Within optB88-vdW//rev-vdW-DF2, the surface reaction Al(C<sub>2</sub>H<sub>5</sub>)Cl<sub>2</sub>* → Al(C<sub>2</sub>H<sub>5</sub>)Cl* + Cl* over θ-CuAl<sub>2</sub>(101) (Al/Cu termination) (remark: the same calculation in rev-vdW-DF2 missed its lab check; the top lies below the separated reactants or products) is found to have a reaction barrier measured from the adsorbed reactant of 0.05 eV and an E<sub>a</sub>,app (from the gas-phase reactant) of -1.49 eV.

Within RPBE//rev-vdW-DF2, Ti(CH<sub>3</sub>)Cl<sub>3</sub>* → TiCl<sub>3</sub>* + CH<sub>3</sub>* on silicon-terminated C54-TiSi<sub>2</sub>(111) with 3.7 preadsorbed N(CH<sub>3</sub>)<sub>2</sub>/nm² (slab cell with a surface area of 1.36 nm²) (remark: the barrier may be far too high, as the path may not begin at the reactant's lowest pose) is found to have a reaction barrier measured from the adsorbed reactant of 1.03 eV.

Within r2SCAN+rVV10//rev-vdW-DF2, the reaction Rh(C2H4)2(acac)* → Rh(C2H4)(acac)* + C2H4* on Rh(211) precovered with 7.9 NH per nm² (1.78 nm² cell, acac: acetylacetonate) (remark: the same calculation in rev-vdW-DF2 missed its lab check on clean surfaces' barriers; a lower path, on which other bonds change too, may exist; the slab's lower magnetic state isn't used) is found to have a reaction barrier measured from the adsorbed reactant of 1.90 eV and an E<sub>a</sub>,app (from the gas-phase reactant) of 0.34 eV.

Within r2SCAN+rVV10//rev-vdW-DF2, the reaction AlCpCl2* → AlCl2* + (Cp)* on Al-terminated Ni2Al3(10-11) (remark: the same calculation in rev-vdW-DF2 missed its lab check) is found to have a reaction barrier measured from the adsorbed reactant of 0.40 eV and an E<sub>a</sub>,app (from the gas-phase reactant) of -2.05 eV.

Within RPBE//rev-vdW-DF2, the reaction HfH(NH2)CpCl* → HfH(NH2)(Cp)* + Cl* on Hf/N-terminated HfN(100) is found to have a reaction barrier measured from the adsorbed reactant of 0.38 eV.

(CH<sub>3</sub>)<sub>3</sub>CNH<sub>2</sub>* → CH<sub>3</sub>C(CH<sub>2</sub>)(CH<sub>3</sub>)NH<sub>2</sub>* + H* on Ir(111) precovered with 1.9 hfac nm⁻² (1.61 nm² cell, hfac: hexafluoroacetylacetonate) was studied in rev-vdW-DF2 (remark: this method missed its lab check on clean surfaces' barriers), where its reaction barrier measured from the adsorbed reactant equals 0.59 eV.

Within r2SCAN+rVV10//rev-vdW-DF2, the dissociation of adsorbed MoOCl<sub>4</sub> into adsorbed MoOCl<sub>3</sub> and Cl on CO-precovered Mo(321) (7.2 CO per nm²) (slab cell with a surface area of 1.11 nm²) (remark: the same calculation in rev-vdW-DF2 missed its lab check on clean surfaces' barriers; the layer rearranges into a higher form than its reference, and a lower one may exist; it may split as it lands) is found to have a reaction barrier measured from the adsorbed reactant of 0.38 eV.

the dissociation of adsorbed SiF<sub>2</sub>CH<sub>3</sub> into adsorbed SiFCH<sub>3</sub> and F on Mo/Si-terminated tetragonal MoSi<sub>2</sub>(110) was studied in r2SCAN+rVV10//rev-vdW-DF2 (remark: the same calculation in rev-vdW-DF2 missed its lab check), where its reaction barrier measured from the adsorbed reactant equals 0.69 eV.

Within rev-vdW-DF2, the reaction CN* → C* + N* on Sc/Si-terminated ScSi(010) (axes c < a < b) (remark: this method missed its lab check) is found to have a reaction barrier measured from the adsorbed reactant of 1.95 eV.

the reaction Si2H6* → 2 SiH3* on Ni/Si-terminated NiSi(111) precovered with 1.9 dmap per nm² (1.54 nm² cell, dmap: 1-dimethylamino-2-propoxide) was studied in RPBE//rev-vdW-DF2 (remark: an adsorbed state may be short-lived; the layer has a lower arrangement that the search missed; the reactant is unbound in this method, so this means little), where its reaction barrier measured from the adsorbed reactant equals 0.62 eV.

C<sub>2</sub>H<sub>6</sub>* → 2 CH<sub>3</sub>* on Pt(111) was studied in RPBE//rev-vdW-DF2 (remark: the reactant is unbound in this method, so this means little), where its reaction barrier measured from the adsorbed reactant equals 2.65 eV.

the decomposition of chemisorbed or physisorbed Ti(CH<sub>3</sub>)Cl<sub>2</sub> to surface-bound Ti(CH<sub>3</sub>)Cl and Cl on N/Ti-terminated TiN(100) was studied in RPBE//rev-vdW-DF2, where its reaction barrier measured from the adsorbed reactant equals 1.02 eV.